Compound & Space group & System & Method & Theoretical electronic band gap [eV] \\
\hline
RuPdNi2Si8 & P4/mmm & - & HSE & 0.00 \\
orthorhombic InAlPSb & Pmm2 & at a pressure of 1 GPa & HSE & 0.92 \\
BaZnS2 & R-3m & - & evGW0@r²SCAN & 4.78 \\
MoAu & Pmmn & - & PBEsol+DMFT & 0.00 \\
tetragonal NaLiSeO4 & I-4 & - & rSCAN & 4.90 \\
Al2SnSe & I-42d & on the lattice of Al2SnTe & HSE12s & 0.88 \\
trigonal magnesium zinc oxide (Mg2ZnO3) & P3m1 & at a pressure of 6 GPa & GGA-PBEsol & 2.04 \\
Rb2PdF3Br & Amm2 & - & evGW@r²SCAN & 6.05 \\
La4Se3SCl4 & Pm & +1.2% biaxial strain in the (001) plane & M08-HX & 4.37 \\
Na2PbI4 & Cmmm & -2.4% biaxial strain in the (001) plane & DD-RSH-CAM & 4.16 \\
trigonal calcium magnesium sulfide (Ca2MgS3) & P-3m1 & - & vdW-DF3-opt2 & 2.43 \\
trigonal GaB2NAs2 & P3m1 & at a pressure of 6 GPa & MS0 & 0.55 \\